Computed values

Q: What does DFT (r2SCAN) give for Mg2Sn2PAs3 (Cc)?
A: The enthalpy of formation is -0.38 eV atom⁻¹.

Q: What does rSCAN give for Ga3AlPBi3 (Pmm2) (remark: doubtful: it includes the strain energy of another functional's geometry)?
A: The enthalpy of formation is -0.11 eV atom⁻¹.